We ran r2SCAN meta-GGA on Zr8CO3 (C2/m) and found that its reflectance at a wavelength of 450 nm is 44 %, its reflectance at a wavelength of 550 nm is 48 %, its reflectance at a wavelength of 633 nm is 51 % and its reflectance at a wavelength of 650 nm is 51 %.